{"compound": "Cl interstitial at the Mo(110)/4H-SiC(0001) interface", "system": "1.22·10¹⁴ at./cm²", "method": "r²SCAN", "remark": "another sort of site lies lower; the contact is strongly strained; an idealized interface; this method failed its lab check on Si and Ge", "segregation energy referenced to the 4H-SiC interior (negative favours the interface) [eV]": -7.49, "ΔE_seg (bulk Mo → interface) [eV]": -4.55, "impurity energy difference between bulk Mo and bulk 4H-SiC, E(Mo) − E(4H-SiC) [eV]": -2.94}
{"compound": "La_Ni substitutional defect at the interface between NiSi2(001) and Si(001)", "system": "1.69·10¹⁴ at./cm²", "method": "HSE", "remark": "another sort of site lies lower; a lone dopant may differ; an idealized interface; the same calculation in r2SCAN failed its lab check", "interface segregation energy with respect to a bulk-like site in NiSi2 [eV]": -3.38}
{"compound": "Mg_Si at the GaP/Si(001) heterointerface", "system": "1.69·10¹⁴ at./cm²", "method": "HSE", "ΔE_seg (bulk Si → interface) [eV]": -1.54, "band offset shift (GaP − Si) [eV]": 0.48}
{"compound": "Na as an interstitial at the interface of Si0.75Ge0.25 on Si(001)", "system": "1.69×10¹⁴ per cm²", "method": "r²SCAN", "remark": "the alloy is an ordered stand-in", "ΔE_seg (bulk Si → interface) [eV]": -0.16, "interface segregation energy with respect to a bulk-like site in Si0.75Ge0.25 [eV]": 0.01, "partition energy in Si0.75Ge0.25 relative to Si [eV]": -0.17}
{"compound": "C49-TiSi2(010)//Si0.5Ge0.5(001) interface, Ga on Ge/Si site", "system": "1.62·10¹⁴ at./cm²", "method": "r²SCAN", "remark": "a nearly equal site gives another shift; an idealized interface; this method failed its lab check", "interface segregation energy with respect to a bulk-like site in Si0.5Ge0.5 [eV]": -0.74, "interface segregation energy relative to bulk C49-TiSi2 [eV]": -0.37, "difference in impurity formation energy, bulk C49-TiSi2 minus bulk Si0.5Ge0.5 [eV]": -0.37}
{"compound": "interfacial S impurity on an carbon lattice site, TiC(111) on 4H-SiC(0001)", "system": "3.05·10¹⁴ at./cm²", "method": "r²SCAN", "remark": "a lone dopant may differ; an idealized interface; this method failed its lab check on Si and Ge", "segregation energy referenced to the 4H-SiC interior (negative favours the interface) [eV]": -3.27, "interface segregation energy with respect to a bulk-like site in TiC [eV]": 0.18, "impurity partitioning energy in TiC with respect to bulk 4H-SiC [eV]": -3.45, "ΔSBH for electrons (doped − undoped) [eV]": -0.10}
{"compound": "Si→Al substitution at the NiSi2/Si(111) interface (type B)", "system": "1.95·10¹⁴ at./cm²", "method": "HSE", "remark": "an idealized interface; the same calculation in r2SCAN failed its lab check", "ΔE_seg (bulk Si → interface) [eV]": -1.73, "interface segregation energy with respect to a bulk-like site in NiSi2 [eV]": 0.51, "partition energy in NiSi2 relative to Si [eV]": -2.24, "ΔSBH for electrons (doped − undoped) [eV]": 0.15}
{"compound": "Sn_Si substitutional impurity at the TiSi(111)∥Si(001) interface", "system": "1.12·10¹⁴ at./cm²", "method": "HSE", "remark": "an idealized interface; the same calculation in r2SCAN failed its lab check", "ΔE_seg (bulk Si → interface) [eV]": -0.54, "interface segregation energy with respect to a bulk-like site in TiSi [eV]": -1.84, "partition energy in TiSi relative to Si [eV]": 1.30, "ΔSBH for electrons (doped − undoped) [eV]": -0.01}
{"compound": "Sb occupying the Si site at the SiO2/Si(110) boundary, graded model", "system": "0.8·10¹⁴ at./cm²", "method": "r²SCAN", "remark": "another sort of site lies lower; a nearly equal site gives another shift; an idealized interface; this method failed its lab check", "ΔE_seg (bulk Si → interface) [eV]": -0.11}
{"compound": "Pt in place of Ti at the interface of TiSi(111) on Si(001)", "system": "1.12×10¹⁴ per cm²", "method": "r²SCAN", "remark": "another sort of site lies lower; a nearly equal site gives another shift; an idealized interface; this method failed its lab check", "interface segregation energy with respect to a bulk-like site in TiSi [eV]": -1.11, "ΔSBH for electrons (doped − undoped) [eV]": -0.05}
{"compound": "substitutional Pb on Ge or Si sites at the Si0.5Ge0.5/Ge(001) interface", "system": "0.78·10¹⁴ at./cm²", "method": "r²SCAN", "remark": "the alloy is an ordered stand-in", "ΔE_seg (bulk Ge → interface) [eV]": -0.02, "interface segregation energy with respect to a bulk-like site in Si0.5Ge0.5 [eV]": -0.03, "band offset shift (Si0.5Ge0.5 − Ge) [eV]": 0.00}
{"compound": "In substituting for Ge at the NiGe(001)/Ge(001) interface", "system": "1.03·10¹⁴ at./cm²", "method": "HSE", "remark": "the contact is strongly strained; this method puts another site lower; an idealized interface; the same calculation in r2SCAN failed its lab check", "ΔE_seg (bulk Ge → interface) [eV]": -1.04, "interface segregation energy with respect to a bulk-like site in NiGe [eV]": -0.52, "partition energy in NiGe relative to Ge [eV]": -0.52}
{"compound": "interfacial As impurity on an silicon lattice site, TiN(111) on 4H-SiC(0001)", "system": "3.05·10¹⁴ at./cm²", "method": "HSE", "remark": "the reference site may not be converged; a lone dopant may differ; an idealized interface; the same calculation in r2SCAN failed its lab check on Si and Ge", "segregation energy referenced to the 4H-SiC interior (negative favours the interface) [eV]": -0.74}
{"compound": "interfacial N occupying the Si site in the C54-TiSi2(311)/Si(111) contact", "system": "1.3·10¹⁴ at./cm²", "method": "HSE", "remark": "another sort of site lies lower; the contact is strongly strained; an idealized interface; the same calculation in r2SCAN failed its lab check", "segregation energy from bulk C54-TiSi2 [eV]": -2.27}
{"compound": "Tl in place of Ge or Si at the interface of Si0.5Ge0.5 on Si(110)", "system": "0.6×10¹⁴ per cm²", "method": "r²SCAN", "remark": "the alloy is an ordered stand-in", "ΔE_seg (bulk Si → interface) [eV]": -0.16, "interface segregation energy with respect to a bulk-like site in Si0.5Ge0.5 [eV]": 0.02}
{"compound": "In in place of Si at the interface of SiO2 on Si(111), abrupt model", "system": "1.95×10¹⁴ per cm²", "method": "r²SCAN", "remark": "an idealized interface; this method failed its lab check", "ΔE_seg (bulk Si → interface) [eV]": -0.43}